Simulation summary

Na2GaAlO4 (C2/m) by PBEsol -> formation energy -2.27 eV/atom
Ti2NbN3 (C2/m) by PET-MAD-S 1.6 (machine-learned potential) -> formation energy -1.71 eV/atom
ZrNbN2 (P-3m1) by PBE -> formation energy -1.37 eV/atom
CuAu-I ordered In0.5Ga0.5As by rSCAN (remark: doubtful: it includes the strain energy of another functional's geometry) -> formation energy -0.40 eV/atom
Ti4NiP (P4/mcc) by PBE (remark: doubtful: it includes the strain energy of another functional's geometry) -> formation energy -0.61 eV/atom
MnCu2P (I41/amd) by PBE -> formation energy -0.20 eV/atom
Ta2MoTiSi4 (Pmm2) by LDA (remark: doubtful: it includes the strain energy of another functional's geometry) -> formation energy -0.37 eV/atom
ordered In0.75Ga0.25S (I-42m) by r2SCAN -> formation energy -0.63 eV/atom